First-principles data

| compound | space group | system | functional | remark | result | expt. |
|---|---|---|---|---|---|---|
| ordered Ga0.5Al0.5(1 0 0) slab | #12 | 9.5 Å film | DFT-LDA | - | electron work function 4.27 eV | - |
| cubic BaCl2 | Fm-3m | (111) surface, 8.5 Å film | DFT (PBEsol) | - | VBM depth below vacuum 7.11 eV | - |
| Mg2CdZnO4(11-20) slab | #156 | 8.3 Å film | MACE-MPA-0+D3(BJ) (machine-learned potential) | - | specific surface energy 1.26 J m-2 | - |
| CoNiSi2 | Pmn21 | under -1.5% of biaxial strain in the (100) plane (on the ordered crystal's own axes) | DFT (PBEsol) | - | electronic DOS in a window of about ±0.4 eV centered on the Fermi energy 0.320 states/eV per atom | - |
| zinc-blende ZnS(1 1 0) slab | #216 | 11.4 Å film | DFT (PBE) | - | theoretical minimum direct band gap 2.456 eV | bulk ZnS (sphalerite, F-43m): band gap 3.6 eV (at Γ) |
| FePtNi2 | Pmmm | (110) surface, 8.4 Å film | DFT (PBEsol) | - | net magnetization 1.14 Bohr magnetons per atom | - |
| Nb8C5N | Cmmm | - | DFT-LDA | - | theoretical energy gap 0.00 eV | - |
| ordered Cd0.5Zn0.5Te | - | (110) slab, about 9 Å thick, with S for the outermost Te | HSE06@PBE | - | EA 4.17 eV | - |
| Mo3S4Se2 | - | 2D form | DFT-LDA | doubtful | VBM depth below vacuum 6.21 eV | - |
| α-Ge(1 1 1) slab | - | 6.7 Å film, hydrogen-capped | r2SCAN meta-GGA | - | VBM depth below vacuum 4.83 eV | - |
| HfSnO4(0 1 0) slab | #30 | 9.8 Å film | vdW-DF-C09 | - | EA 5.26 eV | - |
| SnBiSbTe4 | #160 | 2D form, 2 layers | DFT-LDA | - | hole eff. mass (directional harmonic avg.) 0.308 mₑ | - |
| Bi2O2Te(1 0 0) slab | #139 | 3.9 Å film | DFT-LDA | - | VBM depth below vacuum 4.87 eV | - |
| In6Ga2BAl3Sb12 | #1 | - | DFT (PBE) | doubtful: it includes the strain energy of another functional's geometry | alloy formation enthalpy from the Cm parent compounds In2GaAlSb4 and In2BAlSb4 -1.234 meV per atom | - |
| MgAl4 | #2 | - | PET-OMAD-S (machine-learned potential) | doubtful | compression modulus 71 GPa | - |
| Li2CdMn3O8 | #166 | Pd(Li), 1 in 4 | DFT (PBE) | doubtful | net μ_spin per cell 17 μ_B; max. atomic spin moment m_s 2.488 μ_B | - |
| AlCl3 (aluminum trichloride) | - | neutral Al-on-Cl antisite in a sheet, 32-atom cell | HSE06@PBE | doubtful | VBM depth below vacuum 5.55 eV | - |
| ZrGeO4 | I41/a | (001) surface, 10.7 Å film | PBE0@PBE | - | VBM depth below vacuum 9.21 eV | - |
| Mo2Co2NiSi4 | #156 | - | PET-OMat-S (machine-learned potential) | without LO-TO splitting | highest optical phonon frequency at Γ 349 cm^-1 | - |
| antifluorite Na2Te(1 1 1) slab | - | 12.3 Å film | PBE0@PBE | - | theoretical minimum direct band gap 3.711 eV | - |
| cubic InN(1 1 0) slab | - | 14.3 Å film | WC | - | VBM depth below vacuum 5.22 eV | - |
| In2AlSb3 | #119 | - | DFT (PBE) | doubtful: the gap is so narrow that the bands may be crossed or inverted | theoretical minimum direct band gap 0.038 eV | - |
| GeSi6 | #8 | As(Ge) (site 2 of 2), 1 in 6 | DFT (PBE) | doubtful: it relaxed to a cell whose proportions differ from the given one's by over 8% | substitutional energy 0.57 eV | - |
| 3C-SiC(1 1 0) slab | - | 20.0 Å film, hydrogen-capped | DFT (PBE) | doubtful: it includes the strain energy of another functional's geometry | surface energy referenced to the bulk and molecular H2 -0.061 J m-2 | - |
| Cd2P3I(0 0 1) slab | #15 | 3.7 Å film | PBE+D3(BJ) | - | EA 3.58 eV | - |
| zinc-blende TiC | F-43m | (110) surface, 14.9 Å film | DFT (PBE) | - | theoretical energy gap 0.16 eV | - |
| PtNiSi2 | #26 | - | DFT-LDA | doubtful: it includes the strain energy of another functional's geometry | formation energy per atom -0.65 eV/atom | - |
| ordered Sn0.2Si0.8 | #8 | - | vdW-DF-C09 | - | theoretical largest eigenvalue gap in the neighborhood of the Fermi level 0.313 eV; theoretical highest occupied to lowest unoccupied eigenvalue gap 0.313 eV | - |
| Li2GeO3(1 0 0) slab | #36 | 14.4 Å film | PBE+D3 | - | VBM depth below vacuum 6.33 eV | - |
| HfZrTi2Ge4Si4 | #5 | - | DFT (PBE) | - | theoretical energy gap 0.00 eV | - |
| rock-salt ScN(0 0 1) slab | - | 8.9 Å film | r2SCAN meta-GGA | - | specific surface energy 1.37 J m-2 | - |
| IrPt4 | I4/m | (001) surface, 5.9 Å film | DFT-LDA | - | electronic DOS in a window of about ±0.2 eV centered on the Fermi energy 1.877 states/eV per atom | - |